Simulation summary

Within DFT-PBEsol, CdZn5S4Se2 [Cm] is found to have a formation energy of -0.73 eV per atom.
Within DFT-PBEsol, CoAgAl2(110) surface [P4/mmm] (t_film = 6.0 Å) is found to have a work function of 4.78 eV.
Within DFT-PBE, a Ni_i^0 center in PdNiGe2 [Pmn21] (32 atoms/cell) is found to have a density of states within about 0.4 eV of the Fermi level of 0.311 states/eV per atom.
Within DFT-PBE, a Va_N^0 center (site 8 of 8) in Ge2SiN4 [Pm] (42-atom supercell, elemental reference states) is found to have a formation energy of 4.21 eV.
Within DFT-PBEsol, a (100) film of ordered Zr0.5Ti0.5Si (roughly 8 angstroms thick, using the ordered phase's crystallographic axes) is found to have a density of states within about 0.2 eV of the Fermi level of 0.582 states/eV per atom.
A Si_Sb center (site 3 of 3) in Al6PAs2Sb3 [P3m1] (1/12 substitution) was studied in DFT-PBE, where its substitution energy equals 0.64 eV.
TaSeS [R3m] was studied in PBE+D3(BJ), where its density of states within about 0.2 eV of the Fermi level equals 0.596 states/eV per atom.
Within DFT-PBEsol, ordered Hf0.5Ti0.5N(11-20) surface [P-6m2] (t_film = 9.1 Å) is found to have a work function of 3.89 eV.
A Va_Ta^0 center in Ta2VC3 [P-3m1] (24 atoms/cell) was studied in DFT-r2SCAN, where its density of states within about 0.4 eV of the Fermi level equals 0.319 states/eV per atom.
A (0001) film of Si3N4 (thickness of about 7 Å, with substitution of the outermost N by Sb) was studied in DFT-PBE, where its calculated band gap equals 1.50 eV.
face-centered cubic Pt was studied in MACE-MPA-0 (machine-learned potential), where its bulk modulus equals 250 GPa. In experiments on it, the bulk modulus is 278.3 GPa (fcc).
Within DFT-r2SCAN, SnSi2Ge3(11-20) surface [P3m1] (H-passivated thin film, t = 8.1 Å) is found to have an electron affinity of 3.25 eV.